Calculated properties

According to DFT (r2SCAN), WCoIr<sub>2</sub> (Cmcm, No. 63) has a single-crystal elastic constant C44 of 125 GPa, a single-crystal elastic constant C55 of 142 GPa and a single-crystal elastic constant C66 of 145 GPa.
According to r2SCAN+rVV10, C<sub>10</sub>H<sub>12</sub>Br<sub>6</sub>N<sub>4</sub>O (Fdd2, No. 43) has an average Bader charge of C of 0.31 e, an average Bader charge of H of 0.39 e, an average Bader charge of O of -1.24 e, an average Bader charge of N of -1.25 e and an average Bader charge of Br of -0.26 e.
At the DFT (r2SCAN) level, Zr3CuO (Cmcm) shows a DOS at the Fermi level of 0.74 per eV per atom.
According to r2SCAN+rVV10, C<sub>8</sub>H<sub>10</sub>Ag<sub>2</sub>N<sub>6</sub>O<sub>4</sub>S (C2/c, No. 15) has a mean Bader basin volume V<sub>Bader</sub> of Ag of 20.7 Å3, a mean Bader basin volume V<sub>Bader</sub> of C of 8.4 Å3, a mean Bader basin volume V<sub>Bader</sub> of O of 15.6 Å3, a mean Bader basin volume V<sub>Bader</sub> of N of 13.3 Å3, a mean Bader basin volume V<sub>Bader</sub> of H of 4.2 Å3 and a mean Bader basin volume V<sub>Bader</sub> of S of 3.5 Å3.
At the DFT (r2SCAN) level, YPdPtAl (P-3m1, No. 164) shows a DOS at the Fermi level of 0.51 per eV per atom.
At the DFT (r2SCAN) level, TaNbNi4Ir2 (Amm2) shows an absorptive part ε<sub>2</sub> of the interband dielectric function averaged from 800 to 2500 nm of 42.
At the GW (G0W0 from r2SCAN) level, InGeSe<sub>3</sub> (P-31m, No. 162) shows a calculated bandgap of 1.59 eV.
At the DFT (r2SCAN) level, Sr<sub>2</sub>IrGa<sub>3</sub> (P6<sub>3</sub>/mmc, No. 194) shows a density of states at the Fermi level with spin-orbit coupling of 0.42 per eV per atom.
At the hybrid DFT (HSE06) level, CaVP2O7 (P21/c) shows a calculated bandgap of 4.11 eV.
At the DFT (r2SCAN) level, FeRh<sub>7</sub> (Fm-3m, No. 225) shows a G-modulus of 147 GPa, a modulus of elasticity of 373 GPa, a Poisson's ratio of 0.27, a crystal density of 11.8 g/cm^3, an inverse volume compressibility of 265 GPa and an A<sub>U</sub> of 0.41.
At the DFT (r2SCAN) level, Ba<sub>4</sub>Pd<sub>2</sub>Zn (Cm, No. 8) shows an average Bader charge of Ba of 0.99 e, an average Bader charge of Pd of -1.46 e and an average Bader charge of Zn of -1.05 e.
According to DFT (r2SCAN), BaHo<sub>4</sub>Si<sub>5</sub>O<sub>17</sub> (P2<sub>1</sub>/m, No. 11) (remark: 4f levels left out) has a linear pressure coefficient of E<sub>g</sub> of 43.0 meV/GPa, a calculated band gap volume deformation potential of -5.19 eV, a calculated derivative of the smallest direct gap with respect to ln V of -4.88 eV and an inverse volume compressibility of 121 GPa.
At the r2SCAN+rVV10 level, CsRbVSe<sub>3</sub> (C2/m, No. 12) shows an effective mass of electrons of 4.10 m_e.
At the r2SCAN+U level, potassium manganese phosphate (P-1, No. 2) shows a volume per atom of 15.0 Å^3/atom.
According to DFT (r2SCAN), CaIrZnGa (Cmc2<sub>1</sub>, No. 36) has a mean Bader basin volume V<sub>Bader</sub> of Ca of 13.8 Å3, a mean Bader basin volume V<sub>Bader</sub> of Ir of 26.1 Å3, a mean Bader basin volume V<sub>Bader</sub> of Zn of 17.6 Å3 and a mean Bader basin volume V<sub>Bader</sub> of Ga of 18.9 Å3.
At the DFT (r2SCAN) level, Rh2HfIn (P4/mmm) shows an unscreened plasma energy of the conduction electrons of 4.35 eV, a lowest bare plasma energy over all polarisations of 1.72 eV, an energy of the lowest plasmon mode of 12.86 eV, an opaque-surface solar absorptance α<sub>sol</sub> of 49 %, a fraction of daylight transmitted by a 10-nm-thick film of 27 % and a width of the hyperbolic frequency range of 0.29 eV.
At the hybrid DFT (HSE06) level, Cs<sub>3</sub>AgF<sub>6</sub> (I4/mmm, No. 139) shows a calculated minimum vertical gap between the valence and conduction bands of 2.19 eV and a calculated E<sub>g</sub> (with SOC) of 2.07 eV.
At the DFT (r2SCAN) level, Ca<sub>2</sub>CuZn<sub>6</sub> (P-3m1, No. 164) shows a ΔH<sub>f</sub> of -0.21 eV per atom.
According to r2SCAN+rVV10, Hg<sub>2</sub>Cr<sub>2</sub>O<sub>8</sub>·H<sub>2</sub>O (C2/c, No. 15) has a ΔH<sub>f</sub> of -1.30 eV per atom.
At the hybrid DFT (HSE06) level, Cs<sub>6</sub>CaF<sub>8</sub> (R-3, No. 148) shows a calculated minimum vertical gap between the valence and conduction bands of 7.33 eV and a calculated E<sub>g</sub> (with SOC) of 7.33 eV.
According to DFT (r2SCAN), Hf<sub>2</sub>ZrTi<sub>3</sub>N<sub>6</sub> (C2/m, No. 12) has a width of the hyperbolic frequency range of 0.00 eV and an absorptive part ε<sub>2</sub> of the interband dielectric function averaged from 800 to 2500 nm of 18.
According to DFT (r2SCAN), MgPd<sub>7</sub>Te<sub>2</sub> (I4/mmm, No. 139) has a PDOS(E<sub>F</sub>) of palladium 4d orbitals per eV per atom of Pd of 0.37, a PDOS(E<sub>F</sub>) of tellurium 5s orbitals per eV per atom of Te of 0.022 and a PDOS(E<sub>F</sub>) of tellurium 5p orbitals per eV per atom of Te of 0.65.
According to DFT (r2SCAN), Pd<sub>2</sub>TeO<sub>6</sub> (P4<sub>2</sub>/mnm, No. 136) has a volume per atom of 11.5 Å^3/atom.
According to DFT (r2SCAN), Ba<sub>4</sub>Ir<sub>3</sub>NbO<sub>12</sub> (R-3m, No. 166) has a linear pressure coefficient of E<sub>g</sub> of 10.8 meV/GPa, a calculated band gap volume deformation potential of -1.56 eV, a calculated derivative of the smallest direct gap with respect to ln V of -2.64 eV and an inverse volume compressibility of 145 GPa.